Simulation summary

Formula	Space group	System	Theory	Remark	Result
gaseous NbCl5(CO)	-	name: carbonylpentachloroniobium	B2GP-PLYP-D3(BJ)//ωB97X-D3(BJ)	not checked against measurements	vertical ionization potential 10.75 eV; adiabatic ionization energy 9.94 eV; vertical electron affinity (VEA) 2.66 eV; AEA 3.13 eV; vertical detachment energy of the anion 3.41 eV
gaseous AlMe2(CH2Ph)	-	name: (benzyl)dimethylaluminium	binary-encounter-Bethe (BEB) theory on Hartree-Fock orbitals with an ωB97M-V threshold	not checked against measurements	Maxwell-averaged electron ionisation rate coefficient ⟨σv⟩ at T_e = 2 eV 8.9e-16 m³/s; Maxwell-averaged electron ionisation rate coefficient ⟨σv⟩ at T_e = 3 eV 6e-15 m³/s; Maxwell-averaged electron ionisation rate coefficient ⟨σv⟩ at T_e = 5 eV 3.5e-14 m³/s; Maxwell-averaged electron ionisation rate coefficient ⟨σv⟩ at T_e = 10 eV 1.7e-13 m³/s
substrate-free Hf0.5Zr0.5O2 film 2 cation layers thick, cut parallel to the (001) plane of the antipolar Pbca crystal	-	indices defined for lattice constants 10.0, 5.2, 5.1 Å, hafnium and zirconium occupying alternate planes, nothing adsorbed	HSE06 on r²SCAN+rVV10 geometries	not checked against measurements; the film left that phase as it relaxed, and what it became depends on the search	surface excess energy per unit area relative to the parent crystal, averaged over both sides 1.303 J/m2; energy measured from that of the bulk P21/c monoclinic structure 1123.3 meV per cation; absolute difference in E_vac between the top and bottom surfaces 0.70 eV
silylation channel of the gas-phase WOF4 + Si2H6 reaction leading to WO(SiH3)F3 + SiH3F	-	-	r²SCAN-D4//ωB97X-D3(BJ)	not checked against measurements; DFT didn't confirm the whole path; part of the path wasn't followed, so the barrier may be higher	ΔH‡(298 K) from separated reactants on the singlet surface 148.6 kJ mol⁻¹
single gas-phase pair of neutral Au and Tl atoms	-	zero of energy at infinitely separated atoms, lowest electronic state obtained	scalar-relativistic PBE0	not checked against measurements; lacks spin-orbit coupling, which matters here	interaction energy ΔE_int at 2 Å 2.219 eV; interaction energy ΔE_int at 2.2 Å -1.135 eV; interaction energy ΔE_int at 2.4 Å -2.414 eV
amorphous 5:1:6 indium-gallium-zinc oxide	-	O atom (neighbours Zn at 1.95 Å (which has 4 O), In at 2.14 Å (5 O), In at 2.14 Å (4 O); 2.79 Å from the defect) at an O vacancy holding one H (charge 0; as H on metal; the missing O was bonded to 3 In and 1 Zn; nearest metals Zn at 1.9 Å, In at 2.5 Å, Zn at 2.6 Å, In at 2.6 Å and In at 2.8 Å)	HSE06 on r²SCAN geometries	a learned potential made the glass; the structure isn't a minimum in HSE06; it may ionize in a larger cell; this form is never the stable one in HSE06	s-channel spin population in the atom's projector augmented-wave sphere 0.007 electrons; p-electron spin moment of the atom within its PAW sphere 0.073 electrons
amorphous indium gallium oxide with an atomic In:Ga ratio of 3:1	-	In atom (bonded to 5 O; 2.47 Å from the defect) at an O vacancy (charge +2; the missing O was bonded to 3 In; nearest metals In at 2.3 Å, In at 2.4 Å, In at 2.5 Å, In at 2.8 Å and Ga at 3.7 Å)	HSE06 on r²SCAN geometries	such values missed their lab check, which had only other elements; a learned potential made the glass	indium-115 quadrupolar coupling C_Q 202 MHz
amorphous In-Ga-Zn oxide (In:Ga:Zn = 2:1:1)	-	O atom (bonded to 2 In and 1 Ga; to 2 In and 2 Ga without the defect; 3.34 Å from the defect) at an O vacancy holding two H (charge +2; as one H on metal and a hydroxyl; the missing O was bonded to 1 In, 1 Ga and 1 Zn; nearest metals Ga at 1.8 Å, Zn at 2.1 Å, In at 2.1 Å, Ga at 3.0 Å and Zn at 3.6 Å)	LAK on r²SCAN geometries	such values missed their lab check; a learned potential made the glass; includes a lasting rearrangement of the glass; the sign means little, as η is near 1	¹⁷O C_Q -3.50 MHz
elementary step C2H2* → CHC* + H* on the Al-terminated (110) surface of γ-TiAl	-	-	r²SCAN+rVV10//rev-vdW-DF2	the same calculation in rev-vdW-DF2 missed its lab check; the slab's lower magnetic state isn't used	barrier height from the adsorbed reactant to the transition state 0.57 eV; transition-state energy referenced to the vapour-phase reactant -2.28 eV
molybdenum (Mo)	-	Ti_Mo defect	DFT-PBEsol	this method missed its lab check	one third of the trace of the isotropic elastic dipole tensor, Tr(P)/3 (positive if the defect expands the lattice) -0.6 eV
MeSO3H adsorbed on β-Si3N4(0001) with 6.0 NH2 and 6.0 NH per nm²	-	coverage 0.67 per nm², intact	RPBE-D3//r²SCAN+rVV10	not checked against measurements; at best metastable, as a reacted form is lower in r2SCAN+rVV10	adsorption energy (negative if bound) -0.54 eV
gas-phase reaction SbH2(OSiMe3) → SbH + SiMe3(OH)	-	-	PBE0-D3(BJ)	not checked against measurements; the products need a change of spin	H_TS − H_reactants at 298 K, single step 196.1 kJ mol⁻¹; one-step activation entropy at 298 K and 1 bar -2 J/(mol K)
CCHCH2CHCCH2CH2CHO/Ir(111)	-	-	rev-vdW-DF2	-	sum of net atomic Bader charges over the adsorbate -0.96 e; work function change upon adsorption at one adsorbate per 1.03 nm² -1.15 eV; highest adsorbate normal-mode frequency (harmonic approximation) 3031 1/cm
an interstitial O2 molecule in amorphous In-Ga-Zn oxide (In:Ga:Zn = 1:3:6)	-	at a site beside a void where it rests at charge 0 as a triplet O2 molecule, with O bonded to no metal, and O bonded to no metal, Fermi level at the conduction band minimum, against O2 gas	HSE06 (relaxed in HSE06)	a learned potential made the glass; not checked against measurements, and a related check on crystals missed; without dispersion; one site in one model	formation energy at charge 0 1.30 eV; formation energy at charge -1 0.18 eV
gas-phase reaction MnBr2 → MnBr + Br	-	-	ωB97M(2)//PBE0-D3(BJ)	-	DH_298 (bond dissociation enthalpy) 378.0 kJ mol⁻¹
non-crystalline Ta2O5 with 4.7 surface OH groups per square nanometer	-	HfCl4 adsorbed on a full inhibitor layer of aniline (bound by aniline + OH* → C6H6N* + H2O; 3.9 per nm²), simulation cell cross-section 1.27 nm²	r²SCAN+rVV10	one patch of a glass that a learned potential made; the slab has a lower form	nearest-neighbour distance from the molecule's Hf to inhibitor C 2.81 Å; vertical position of the precursor's Hf atom relative to the topmost non-hydrogen atom of the unperturbed layer, positive above -0.2 Å; Q_Bader(adsorbate) -0.07 e
otherwise H-saturated Si(001)(2×1)	-	reaction SiH3* → SiH* + H2(g) (elimination from an adsorbed fragment; the group's H leaves with one of its own H atoms) at the two atoms of one dimer (Si-SiH3 and Si-H), periodic surface cell, 2.36 nm²	r²SCAN+rVV10	-	E_ZPE(TS) − E_ZPE(initial state) -0.09 eV; zero-point vibrational contribution to the energy of reaction to the separated products -0.17 eV
TiSi2	Fddd	C54 structure, axes b < a < c, in biaxial tension in (010), equal strains in the plane, free along its normal	DFT (r2SCAN)	past the first instability in r2SCAN	stiffness of the softest long-wavelength acoustic mode at 10% biaxial strain -5.9 GPa
gaseous Re(OH)3⁺	-	quartet, cation of: trihydroxorhenium	PBE0-D3(BJ)//ωB97X-D3(BJ)	a ground state's spin is unsure	electronic energy difference E(doublet) − E(quartet) 0.29 eV
Ge (Fd-3m) with Al on 1.85% of the Ge sites (8.1×10²⁰ cm⁻³)	-	periodic array of neutral dopants, at the undoped r2SCAN lattice, no spin-orbit coupling, conduction band edge taken at L	HSE06 on r²SCAN geometries	not checked against measurements	E_V − E_F 0.357 eV; energy difference between the conduction band edge and the Fermi level (E_c − E_F) 1.065 eV
aqueous cleavage of the Si-F bond of SiF3-F by HO2⁻ (keeping its O-O bond)	-	associative pathway, 3 additional explicit waters, etchant concentration 1 mol/L	ωB97M-V/SMD//B3LYP-D4	this method missed its lab check	Gibbs energy of the fourth transition state relative to the separated reactants (Si-F breaks and 3 H transfers, 25 °C) -34.2 kJ/mol; product-complex free energy at 25 °C, referenced to the free reactants -60.4 kJ mol⁻¹
the gas-phase protolysis TaBr5 + CH3OH → Ta(CH3O)Br4 + HBr	-	-	CCSD(T)//ωB97X-D3(BJ)	the same calculation in ωB97M-V missed its lab check on transition metals' reaction enthalpies	ΔH of reaction at 298 K -45.3 kJ mol⁻¹
solution-phase exchange [GeF2(OH)3]⁻ + HF ⇄ [GeF3(OH)2]⁻ + H2O (solvent: water)	-	-	PBE0-D3(BJ)/SMD//B3LYP-D4 with 12 explicit outer waters	not checked against measurements, and ωB97M-V/SMD's mean absolute error on binding constants is 1.8 log units	log_10 K (25 °C) 2.5
magnesium aluminate spinel	-	Be_Al defect	DD-RSH-CAM	a lower state may be missing; this method missed its lab check on levels	zero-phonon energy for electron capture at a centre of charge 0 6.12 eV; relaxation energy for electron capture in charge state 0 1.51 eV; average vibrational quantum for electron capture by a centre of charge 0 79 meV; lower bound on the electron–phonon coupling strength (Huang–Rhys S) for electron capture at defect charge 0 19.1; classical barrier height E_b for radiationless electron capture at defect charge 0 3.53 eV; peak photon energy emitted if electron capture by the 0 charge state is radiative 4.61 eV
hydroxylated α-cristobalite SiO2(101) with 4.9 single silanols per nm²	-	reaction O-AlMe2* + N2H4 → O-AlMe(NHNH2)* + CH4 (co-reactant's ligand exchange; following O-H* + AlMe3 → O-AlMe2* + CH4; the grafted Al is bonded to one O and one OH of the surface), periodic surface cell, 1.63 nm²	RPBE//r²SCAN+rVV10	not checked against measurements	adsorption energy of the reactant before it reacts (negative values mean binding) -0.79 eV; reaction energy at the most stable site found, from separated reactants to separated products -1.05 eV; ΔE_rxn from the separated reactants to the adsorbed products, prior to desorption -0.27 eV
CsCl-type ruthenium aluminide	-	Sb_Ru defect	RPBE	not checked against measurements	one third of the trace of the isotropic elastic dipole tensor, Tr(P)/3 (positive if the defect expands the lattice) 11.8 eV
copper (Cu)	-	vacancy-assisted diffusion of substitutional tantalum on copper sites, path: the lowest for long-range travel	DFT-PBEsol	a rival form or path lies close; this method missed its lab check	migration volume ΔV_m = ∂E_m/∂P -0.4 Å³; biaxial strain sensitivity of the activation energy for migration, (111) plane, tension positive, signed minimum over orientations -34 meV/%; strain derivative of the migration barrier for biaxial strain in the (111) plane (tensile positive), maximum over orientations 44 meV/%; minimum strain derivative of the migration barrier over orientations, uniaxial stress along [100] (tensile strain positive) -73 meV/%; largest (most positive) strain coefficient of the migration energy among orientations, under uniaxial tension along [100] 37 meV/%
gaseous Ir(allyl)(CO)2⁺	-	doublet, cation of: (allyl)dicarbonyliridium	ωB97X-D3(BJ)	-	Hirshfeld charge on Ir 0.35 e; Hirshfeld charge of the allyl group 0.29 e; net Hirshfeld charge of each carbonyl (CO) ligand 0.18 e; net Hirshfeld spin population at the Ir site 0.97; Hirshfeld spin population on the allyl ligand 0.02; Hirshfeld spin density on each carbonyl ligand 0.01
amorphous 10:1:1 indium-gallium-zinc oxide	-	O atom (bonded to 3 In; 3.06 Å from the defect) at an O vacancy holding one H (charge -1; as H on metal; the missing O was bonded to 4 In; nearest metals In at 2.2 Å, In at 2.2 Å, In at 2.2 Å, In at 2.3 Å and In at 3.6 Å)	DFT (r2SCAN)	not checked against measurements; a learned potential made the glass; it may ionize in a larger cell; metals trap two of the electrons, and in HSE06 such forms are almost never as stable as charge +1; without the cell's charged background, about 0.2 eV higher per unit of positive charge; with the core hole its sign may differ	initial-state O 1s core-level binding energy shift relative to the O average in the defect-free film -0.24 eV; initial-state O 1s core-level binding energy shift relative to the same atom in the defect-free structure -0.09 eV
silylation channel of the gas-phase AlF3 + SiH2Cl2 reaction leading to Al(SiHCl2)F2 + HF	-	-	CCSD(T)//ωB97X-D3(BJ)	not checked against measurements	298 K activation enthalpy for the singlet channel measured from the separated-reactant asymptote 180.6 kJ mol⁻¹
Ru	P63/mmc	jump of one solute Ti atom into a neighboring Ru vacancy, 2.64 Å jump with fractional vector 0.33, 0.67, 0.5	PBEsol + a wind-force scattering model	the same calculation in r2SCAN missed its lab check; its sign is often wrong in transition metals	electron-wind parameter K = ρZ_wind for I ∥ jump vector, counted negative when the wind drives the atom along the electron flow 78 μΩ-cm
the reaction CHCHCHCCHCHC* + O* → CCHCHCCHCHC* + OH* on Rh(211)	-	-	rev-vdW-DF2	not checked against measurements	reaction energy at infinite separation of the adsorbed species -0.66 eV